Relaxed structures from a DFT study of HCOO adsorbed on Rh(111) precovered with 3.0 PF3 per nm²

They can include metastable forms and reference structures, such as a clean host or a free molecule. Learned potentials proposed many of the starting structures, and made any amorphous part.

A slab (CF9HO2P3Rh64), relaxed in rev-vdW-DF2 with the first 32 atoms held:
80
Lattice="10.7803 0 0 -5.3901 9.336 0 0 0 22.5" pbc="T T F"
Rh 0 1.556 6
Rh 2.695 1.556 6
Rh 5.39 1.556 6
Rh 8.085 1.556 6
Rh -1.347 3.89 6
Rh 1.347 3.89 6
Rh 4.043 3.89 6
Rh 6.738 3.89 6
Rh -2.695 6.224 6
Rh 0 6.224 6
Rh 2.695 6.224 6
Rh 5.39 6.224 6
Rh -4.043 8.558 6
Rh -1.348 8.558 6
Rh 1.348 8.558 6
Rh 4.043 8.558 6
Rh 1.347 0.778 8.2
Rh 4.043 0.778 8.2
Rh 6.738 0.778 8.2
Rh 9.433 0.778 8.2
Rh 0 3.112 8.2
Rh 2.695 3.112 8.2
Rh 5.39 3.112 8.2
Rh 8.085 3.112 8.2
Rh -1.347 5.446 8.2
Rh 1.347 5.446 8.2
Rh 4.043 5.446 8.2
Rh 6.738 5.446 8.2
Rh -2.695 7.78 8.2
Rh 0 7.78 8.2
Rh 2.695 7.78 8.2
Rh 5.39 7.78 8.2
Rh -0.004 0.006 10.37
Rh 2.698 0.003 10.353
Rh 5.393 0.003 10.407
Rh 8.068 0.001 10.376
Rh 1.339 2.331 10.374
Rh 4.035 2.333 10.371
Rh 6.731 2.334 10.38
Rh 9.424 2.334 10.379
Rh -0.008 4.671 10.353
Rh 2.69 4.676 10.383
Rh 5.389 4.669 10.358
Rh 8.08 4.672 10.378
Rh -4.044 7.006 10.377
Rh -1.358 7.007 10.374
Rh 1.334 7.01 10.383
Rh 4.036 7.004 10.374
Rh 2.686 1.56 12.523
Rh 8.081 1.568 12.523
Rh -1.354 3.897 12.525
Rh 1.336 3.899 12.517
Rh 4.029 3.905 12.515
Rh 6.725 3.898 12.521
Rh -0.017 6.21 12.506
Rh 5.381 6.227 12.523
Rh -4.048 8.569 12.521
Rh -1.373 8.567 12.522
Rh 4.055 8.562 12.503
Rh 2.696 6.214 12.59
Rh 1.351 8.55 12.595
Rh -0.004 1.564 12.704
Rh 5.379 1.572 12.707
Rh -2.704 6.23 12.706
O 2.609 6.368 14.671
O 1.465 8.336 14.674
P -0.046 1.541 14.839
P 5.274 1.735 14.842
P -2.684 6.246 14.84
C 2.035 7.349 15.228
F 4.548 2.978 15.494
F 10.013 0.355 15.596
F 1.31 1.508 15.645
F -0.726 2.73 15.624
F 7.488 5.027 15.637
F -1.305 6.328 15.608
F -3.424 7.399 15.625
F 4.541 0.615 15.673
F 6.604 1.813 15.682
H 2.033 7.347 16.334

A slab (CF9HO2P3Rh64), relaxed in rev-vdW-DF2 with the first 32 atoms held:
80
Lattice="10.7803 0 0 -5.3901 9.336 0 0 0 22.5" pbc="T T F"
Rh 0 1.556 6
Rh 2.695 1.556 6
Rh 5.39 1.556 6
Rh 8.085 1.556 6
Rh -1.347 3.89 6
Rh 1.347 3.89 6
Rh 4.043 3.89 6
Rh 6.738 3.89 6
Rh -2.695 6.224 6
Rh 0 6.224 6
Rh 2.695 6.224 6
Rh 5.39 6.224 6
Rh -4.043 8.558 6
Rh -1.348 8.558 6
Rh 1.348 8.558 6
Rh 4.043 8.558 6
Rh 1.347 0.778 8.2
Rh 4.043 0.778 8.2
Rh 6.738 0.778 8.2
Rh 9.433 0.778 8.2
Rh 0 3.112 8.2
Rh 2.695 3.112 8.2
Rh 5.39 3.112 8.2
Rh 8.085 3.112 8.2
Rh -1.347 5.446 8.2
Rh 1.347 5.446 8.2
Rh 4.043 5.446 8.2
Rh 6.738 5.446 8.2
Rh -2.695 7.78 8.2
Rh 0 7.78 8.2
Rh 2.695 7.78 8.2
Rh 5.39 7.78 8.2
Rh -0.004 0.006 10.37
Rh 2.698 0.002 10.353
Rh 5.393 0.003 10.407
Rh 8.068 0.001 10.376
Rh 1.339 2.331 10.374
Rh 4.035 2.333 10.372
Rh 6.731 2.334 10.38
Rh 9.424 2.334 10.378
Rh -0.007 4.671 10.353
Rh 2.69 4.676 10.383
Rh 5.389 4.669 10.358
Rh 8.08 4.671 10.378
Rh -4.044 7.006 10.377
Rh -1.358 7.007 10.374
Rh 1.334 7.009 10.383
Rh 4.036 7.004 10.374
Rh 2.686 1.56 12.523
Rh 8.081 1.568 12.523
Rh -1.354 3.896 12.525
Rh 1.336 3.899 12.517
Rh 4.029 3.904 12.516
Rh 6.725 3.898 12.521
Rh -0.017 6.21 12.506
Rh 5.381 6.227 12.523
Rh -4.048 8.569 12.521
Rh -1.373 8.566 12.522
Rh 4.055 8.562 12.502
Rh 2.696 6.213 12.59
Rh 1.351 8.549 12.595
Rh -0.004 1.564 12.705
Rh 5.379 1.571 12.707
Rh -2.704 6.229 12.706
O 2.618 6.373 14.671
O 1.472 8.339 14.674
P -0.042 1.54 14.839
P 5.275 1.734 14.842
P -2.684 6.241 14.84
C 2.046 7.355 15.228
F 4.546 2.975 15.496
F 9.968 0.386 15.598
F 1.313 1.447 15.642
F -0.667 2.757 15.628
F 7.504 5.013 15.635
F -1.306 6.34 15.608
F -3.439 7.383 15.627
F 4.548 0.611 15.674
F 6.607 1.816 15.68
H 2.05 7.356 16.334

A slab (CF9HO2P3Rh64), relaxed in rev-vdW-DF2 with the first 32 atoms held:
80
Lattice="10.7803 0 0 -5.3901 9.336 0 0 0 22.5" pbc="T T F"
Rh 0 1.556 6
Rh 2.695 1.556 6
Rh 5.39 1.556 6
Rh 8.085 1.556 6
Rh -1.347 3.89 6
Rh 1.347 3.89 6
Rh 4.043 3.89 6
Rh 6.738 3.89 6
Rh -2.695 6.224 6
Rh 0 6.224 6
Rh 2.695 6.224 6
Rh 5.39 6.224 6
Rh -4.043 8.558 6
Rh -1.348 8.558 6
Rh 1.348 8.558 6
Rh 4.043 8.558 6
Rh 1.347 0.778 8.2
Rh 4.043 0.778 8.2
Rh 6.738 0.778 8.2
Rh 9.433 0.778 8.2
Rh 0 3.112 8.2
Rh 2.695 3.112 8.2
Rh 5.39 3.112 8.2
Rh 8.085 3.112 8.2
Rh -1.347 5.446 8.2
Rh 1.347 5.446 8.2
Rh 4.043 5.446 8.2
Rh 6.738 5.446 8.2
Rh -2.695 7.78 8.2
Rh 0 7.78 8.2
Rh 2.695 7.78 8.2
Rh 5.39 7.78 8.2
Rh 2.688 0.013 10.381
Rh 5.396 0.005 10.359
Rh 10.765 -0.001 10.369
Rh -1.35 2.342 10.355
Rh 1.337 2.337 10.382
Rh 4.03 2.333 10.37
Rh 6.734 2.344 10.374
Rh 0 4.673 10.406
Rh 2.684 4.673 10.378
Rh 5.384 4.669 10.369
Rh 8.078 4.664 10.375
Rh -4.042 7.006 10.353
Rh -1.354 6.996 10.369
Rh 1.335 6.997 10.379
Rh 4.033 7.009 10.38
Rh 2.691 9.333 10.378
Rh -0.032 1.561 12.505
Rh 5.389 1.551 12.518
Rh 8.076 1.563 12.522
Rh -1.36 3.883 12.522
Rh 4.046 3.908 12.503
Rh -2.716 6.241 12.522
Rh 2.7 6.228 12.521
Rh 5.39 6.232 12.521
Rh -4.04 8.553 12.514
Rh -1.36 8.573 12.511
Rh 1.328 8.575 12.524
Rh 2.696 1.546 12.586
Rh 1.352 3.88 12.596
Rh 6.732 3.897 12.707
Rh -0.011 6.242 12.708
Rh 4.039 8.562 12.706
O 2.609 1.688 14.665
O 1.475 3.662 14.675
P 6.645 3.909 14.841
P -0.123 6.392 14.843
P 4.055 8.624 14.841
C 2.039 2.669 15.225
F -0.862 7.623 15.503
F 10.492 0.206 15.591
F 5.31 3.487 15.577
F 6.894 5.253 15.629
F 2.771 9.103 15.623
F 7.631 2.993 15.664
F -0.841 5.258 15.67
F 1.205 6.474 15.688
F 4.32 7.3 15.657
H 2.035 2.662 16.331

A slab (CF9HO2P3Rh64), relaxed in rev-vdW-DF2 with the first 32 atoms held:
80
Lattice="10.7803 0 0 -5.3901 9.336 0 0 0 22.5" pbc="T T F"
Rh 0 1.556 6
Rh 2.695 1.556 6
Rh 5.39 1.556 6
Rh 8.085 1.556 6
Rh -1.347 3.89 6
Rh 1.347 3.89 6
Rh 4.043 3.89 6
Rh 6.738 3.89 6
Rh -2.695 6.224 6
Rh 0 6.224 6
Rh 2.695 6.224 6
Rh 5.39 6.224 6
Rh -4.043 8.558 6
Rh -1.348 8.558 6
Rh 1.348 8.558 6
Rh 4.043 8.558 6
Rh 1.347 0.778 8.2
Rh 4.043 0.778 8.2
Rh 6.738 0.778 8.2
Rh 9.433 0.778 8.2
Rh 0 3.112 8.2
Rh 2.695 3.112 8.2
Rh 5.39 3.112 8.2
Rh 8.085 3.112 8.2
Rh -1.347 5.446 8.2
Rh 1.347 5.446 8.2
Rh 4.043 5.446 8.2
Rh 6.738 5.446 8.2
Rh -2.695 7.78 8.2
Rh 0 7.78 8.2
Rh 2.695 7.78 8.2
Rh 5.39 7.78 8.2
Rh 2.696 0.014 10.375
Rh 5.384 0.007 10.381
Rh 8.078 0.001 10.356
Rh 10.777 0.005 10.376
Rh -1.349 2.336 10.385
Rh 1.348 2.342 10.382
Rh 4.031 2.332 10.408
Rh 6.729 2.34 10.37
Rh -0.002 4.673 10.351
Rh 2.696 4.675 10.373
Rh 5.383 4.665 10.353
Rh 8.079 4.677 10.375
Rh -1.355 7.008 10.378
Rh 1.343 7.007 10.378
Rh 4.035 6.999 10.375
Rh 6.734 7.005 10.372
Rh 8.087 1.559 12.516
Rh -1.353 3.895 12.52
Rh 1.323 3.917 12.506
Rh 4.042 3.904 12.522
Rh 6.726 3.897 12.52
Rh -0.009 6.227 12.522
Rh 5.383 6.223 12.524
Rh -4.06 8.547 12.503
Rh -1.352 8.554 12.523
Rh 1.344 8.563 12.525
Rh 4.032 8.565 12.518
Rh -0.023 1.56 12.588
Rh 2.67 1.56 12.597
Rh 5.396 1.559 12.704
Rh -2.702 6.224 12.704
Rh 2.691 6.229 12.704
O 0.136 1.562 14.67
O 2.412 1.567 14.675
P 5.575 1.567 14.841
P 2.675 6.204 14.839
P -2.719 6.269 14.837
C 1.273 1.569 15.228
F 7.012 1.571 15.497
F 2.044 4.972 15.602
F 7.337 5.117 15.636
F -1.352 6.246 15.628
F 4.041 6.26 15.63
F 1.927 7.345 15.633
F -3.375 7.491 15.595
F 4.972 0.375 15.676
F 4.969 2.761 15.671
H 1.27 1.574 16.334

A slab (CF9HO2P3Rh64), relaxed in rev-vdW-DF2 with the first 32 atoms held:
80
Lattice="10.7803 0 0 -5.3901 9.336 0 0 0 22.5" pbc="T T F"
Rh 0 1.556 6
Rh 2.695 1.556 6
Rh 5.39 1.556 6
Rh 8.085 1.556 6
Rh -1.347 3.89 6
Rh 1.347 3.89 6
Rh 4.043 3.89 6
Rh 6.738 3.89 6
Rh -2.695 6.224 6
Rh 0 6.224 6
Rh 2.695 6.224 6
Rh 5.39 6.224 6
Rh -4.043 8.558 6
Rh -1.348 8.558 6
Rh 1.348 8.558 6
Rh 4.043 8.558 6
Rh 1.347 0.778 8.2
Rh 4.043 0.778 8.2
Rh 6.738 0.778 8.2
Rh 9.433 0.778 8.2
Rh 0 3.112 8.2
Rh 2.695 3.112 8.2
Rh 5.39 3.112 8.2
Rh 8.085 3.112 8.2
Rh -1.347 5.446 8.2
Rh 1.347 5.446 8.2
Rh 4.043 5.446 8.2
Rh 6.738 5.446 8.2
Rh -2.695 7.78 8.2
Rh 0 7.78 8.2
Rh 2.695 7.78 8.2
Rh 5.39 7.78 8.2
Rh 2.695 0.006 10.374
Rh 5.377 0 10.368
Rh 8.084 0.002 10.373
Rh -1.353 2.346 10.372
Rh 1.345 2.338 10.355
Rh 4.034 2.346 10.369
Rh 6.729 2.334 10.355
Rh -2.694 4.671 10.377
Rh -0.009 4.67 10.379
Rh 2.693 4.681 10.409
Rh 5.38 4.666 10.373
Rh -1.349 7.011 10.372
Rh 1.345 6.993 10.37
Rh 4.036 7 10.382
Rh 6.733 6.996 10.359
Rh 5.375 9.335 10.386
Rh 0.003 1.551 12.517
Rh 2.667 1.57 12.523
Rh 5.392 1.557 12.513
Rh 8.062 1.562 12.517
Rh 1.337 3.888 12.522
Rh 6.732 3.889 12.52
Rh -2.719 6.231 12.519
Rh -0.013 6.229 12.519
Rh 5.413 6.227 12.514
Rh -4.057 8.563 12.52
Rh 1.32 8.584 12.496
Rh 2.674 6.247 12.593
Rh 4.042 8.568 12.589
Rh -1.354 3.886 12.703
Rh 4.045 3.886 12.71
Rh -1.366 8.564 12.704
O 2.613 6.547 14.667
O 3.864 8.451 14.669
P -1.335 3.831 14.84
P 4.214 3.777 14.842
P -1.404 8.547 14.838
C 3.214 7.517 15.222
F 5.032 2.599 15.509
F 3.161 0.306 15.621
F -1.022 2.475 15.582
F 8.14 4.21 15.642
F -0.321 4.743 15.631
F 4.904 4.956 15.636
F -1.972 7.288 15.604
F -0.052 8.686 15.645
F 2.914 3.648 15.722
H 3.16 7.551 16.326

A slab (F9P3Rh64), relaxed in rev-vdW-DF2 with the first 32 atoms held:
76
Lattice="10.7803 0 0 -5.3901 9.336 0 0 0 22.5" pbc="T T F"
Rh 0 1.556 6
Rh 2.695 1.556 6
Rh 5.39 1.556 6
Rh 8.085 1.556 6
Rh -1.347 3.89 6
Rh 1.347 3.89 6
Rh 4.043 3.89 6
Rh 6.738 3.89 6
Rh -2.695 6.224 6
Rh 0 6.224 6
Rh 2.695 6.224 6
Rh 5.39 6.224 6
Rh -4.043 8.558 6
Rh -1.348 8.558 6
Rh 1.348 8.558 6
Rh 4.043 8.558 6
Rh 1.347 0.778 8.2
Rh 4.043 0.778 8.2
Rh 6.738 0.778 8.2
Rh 9.433 0.778 8.2
Rh 0 3.112 8.2
Rh 2.695 3.112 8.2
Rh 5.39 3.112 8.2
Rh 8.085 3.112 8.2
Rh -1.347 5.446 8.2
Rh 1.347 5.446 8.2
Rh 4.043 5.446 8.2
Rh 6.738 5.446 8.2
Rh -2.695 7.78 8.2
Rh 0 7.78 8.2
Rh 2.695 7.78 8.2
Rh 5.39 7.78 8.2
Rh 0.002 0.01 10.379
Rh 2.691 0.003 10.359
Rh 5.38 0.01 10.379
Rh 8.08 0.007 10.36
Rh 1.34 2.329 10.378
Rh 4.038 2.33 10.38
Rh 6.732 2.337 10.381
Rh 9.426 2.337 10.382
Rh -0.009 4.669 10.36
Rh 2.691 4.66 10.362
Rh 5.391 4.668 10.361
Rh 8.082 4.672 10.381
Rh -4.042 7.007 10.38
Rh -1.362 7.007 10.379
Rh 1.331 7.011 10.364
Rh 4.047 7.011 10.362
Rh 2.687 1.561 12.528
Rh 8.078 1.556 12.528
Rh -1.353 3.9 12.527
Rh 1.344 3.911 12.526
Rh 4.022 3.914 12.525
Rh 6.72 3.898 12.523
Rh 0.012 6.229 12.525
Rh 2.687 6.229 12.521
Rh 5.36 6.23 12.528
Rh 1.349 8.546 12.528
Rh 4.022 8.55 12.524
Rh -4.053 8.566 12.528
Rh -1.359 8.563 12.525
Rh -0.008 1.562 12.704
Rh 5.383 1.56 12.706
Rh -2.704 6.228 12.706
P -0.016 1.569 14.842
P 5.371 1.573 14.843
P -2.716 6.231 14.843
F 4.694 0.38 15.623
F 10.077 0.384 15.621
F 1.355 1.571 15.623
F 6.74 1.588 15.628
F -0.703 2.76 15.617
F 4.671 2.757 15.615
F 7.41 5.022 15.618
F -1.35 6.275 15.628
F -3.443 7.399 15.617
